DFT results

compound; space group; case; functional; result; observed
BaCuSn; P-6m2, No. 187; Ag dopant on a Cu site (AgCu), 1/8 substitution; DFT-PBEsol; substitution energy -0.27 eV; -
wolframite-type ZnMoO4; -; As dopant on a Zn site (AsZn), 1/4 substitution; HISS; "calculated widest DOS gap near the Fermi level EF 2.486 eV; calculated HOMO-LUMO gap 2.486 eV; total spin moment ms of the cell 1 Bohr magnetons"; undoped ZnMoO4 (wolframite, P2/c): band gap 3.22 eV
CdHgZn3Se5; Imm2; (100) surface, 8.2 Å film; SevenNet-l3i5 (machine-learned potential); surface formation energy 0.27 J/m^2; -
Ru3Ir (100); Imm2, No. 44; 6.8 Å thick film; DFT (LDA); mean density of states in a window of roughly ±0.2 eV centred on EF 1.326 states/eV per atom; -